| Compound | Theory | Remark | Formation energy (against CH4(g), H2O(g) and H2(g)) [eV] |
|---|---|---|---|
| CH2OH/IrSi(011), Si-terminated, axes b < a < c | optB88-vdW//rev-vdW-DF2 | the same calculation in rev-vdW-DF2 missed its lab check | 0.83 |